Gd<sub>3</sub>Cu<sub>2</sub>AgO<sub>6</sub> in No. 12; PBEsol; bulk modulus: 119 GPa
WPd<sub>4</sub> in No. 87; PBEsol; bulk modulus: 245 GPa
ScBa2TaO6 in Amm2; PBEsol; bulk modulus: 142 GPa
Mg<sub>2</sub>Zn<sub>2</sub>S<sub>2</sub>SeTe in No. 6; PET-OMat-S (machine-learned potential); bulk modulus: 51 GPa
Al<sub>2</sub>BAs<sub>3</sub> in No. 119; PET-OMAD-S (machine-learned potential); bulk modulus: 82 GPa
MgZn<sub>5</sub>Te<sub>6</sub> in No. 25; PBEsol; bulk modulus: 47 GPa
InGa3N3As in P3m1; PET-OMat-S (machine-learned potential); bulk modulus: 107 GPa
Ag<sub>2</sub>Se in No. 62; PBEsol; bulk modulus: 81 GPa